Calculated properties

r2SCANh run on monoclinic neodymium titanium tantalum oxide (NdTiTaO₆) (C2) finished: decomposition energy ΔE_d (compound minus competing phases) = 30 meV/atom
r2SCAN+rVV10 run on monoclinic rubidium tin telluride (Rb₂SnTe₄) (P2₁/c), (111̄)-oriented surface finished: surface energy γ = 0.15 J m-2
r²SCAN run on tetragonal titanium nitride (Ti₃N₅) (P4/nmm) finished: net magnetization = 0.00 μB per atom
GGA-PBEsol run on orthorhombic cobalt beryllium boride (CoBeB₃) (Pmn2₁) finished: crystal density = 4.46 g/cc, decomposition energy ΔE_d (compound minus competing phases) = 175 meV/atom, DOS(E_F) = 0.34 per eV per atom